Calculated properties

| compound | system | method | remark | result |
|---|---|---|---|---|
| amorphous Ga-Zn oxide (Ga:Zn = 1:1) | O atom (bonded to 1 Ga and 3 Zn at 1.84 to 2.13 Å), defect-free, quenched sample 6 | r2SCAN with semicore states | such values missed their lab check; a learned potential made the glass | ¹⁷O quadrupolar coupling constant C_Q -3.11 MHz |
| hydroxylated low-quartz SiO2(0001) with 9.7 geminal Si-OH per nm² | etch step (*O)2SiF(OH) + HF(g) + NH3(g) → (*O)SiF2(OH) + *OH + NH3(g) (HF breaking the Si-O back bond, with NH3 as the proton's relay), in-plane supercell area: 1.44 nm2 | ωB97M-V//r2SCAN+rVV10 with a CCSD(T) cluster correction | not checked against measurements | overall reaction energy, separated reactants to separated products -0.29 eV; E(adsorbed products) − E(separated reactants) -0.32 eV; product desorption energy 0.03 eV |
| interstitial N at the metastable form of the coincidence interface of tetragonal MoSi2(110) with O-terminated α-quartz SiO2(0001) | solute coverage 1 atom per 1.59 nm², 9:7 coincidence cell, 19° rotation, SiO2 strained 4.4% and 4% | RPBE | the same calculation in r2SCAN missed its lab check; an idealized interface, with no sites tried inside the SiO2; the partner has distorted; the clean interface may be only metastable; the fracture surfaces are metastable; the conductor would break within itself first; the bare oxygen-rich face may have a lower form | Rice-Wang embrittlement energy per solute atom, signed negative for embrittlers and positive for cohesion enhancers, solute ending up on the MoSi2 fracture surface 0.55 eV |
| W substituting for Co at the Σ3 (112)[1-10] symmetric tilt grain boundary in fluorite CoSi2 | 0.96 solute atoms per nm² | r2SCAN | not checked against measurements | E_seg at the most stable site vs. the same site type in bulk CoSi2 (negative if bound) -1.22 eV |